We ran r²SCAN on zirconium oxide phosphate (Zr2O(PO4)2) (space group #64) and found that its highest lattice vibrational frequency is 1289 cm^-1, its highest zone-center longitudinal optical phonon frequency is 1289 cm^-1, its phonon band center is 482 cm^-1, its θD (from mean phonon frequency) is 925 K, its maximum phonon gap is 60 cm^-1 and its zero-point energy is 89.7 meV/atom. When Ba2AuScO6 (space group #225) (at 600 K) is calculated with r²SCAN, the median free path of the heat carriers is 19 nm, the median group speed of heat-conducting phonon modes is 3.2 km s⁻¹ and the median lifetime of heat-carrying phonons is 6.4 ps.